Calculated properties

formula, system, method, remark, quadrupole coupling C_Q of ¹¹⁵In [MHz]
non-crystalline In–Ga–Zn oxide with [In]:[Ga]:[Zn] = 10:1:1, "In atom (bonded to 5 O; 3.83 Å from the defect) at interstitial H (charge +1; as a hydroxyl; nearest metals In at 2.8 Å, In at 2.9 Å, In at 2.9 Å, In at 3.0 Å and In at 3.0 Å)", LAK on r2SCAN geometries, "such values missed their lab check, which had only other elements; a learned potential made the glass; includes a lasting rearrangement of the glass", 254